compound, system, functional, remark, "Co 2p3/2 binding energy (referenced to the Fermi level, calibrated to one measured line) [eV]"
adsorbate-free (111) surface of CoSi2 with Si/Co/Si as its top three atomic layers, "surface Co atom (bonded to 7 Si, and to Cl of the adsorbate; 0.4 Å below the adsorbate-free surface's top heavy atom) beside intact adsorbed MoOCl4, coverage = 0.91/nm2", RPBE ΔSCF on r2SCAN+rVV10 geometries, "its lab check passed, but had no case like this; partly dissociated, with a bond stretched by over 18%; its calibration, in a metal, may not carry over; at best metastable, as a reacted form is lower", 778.33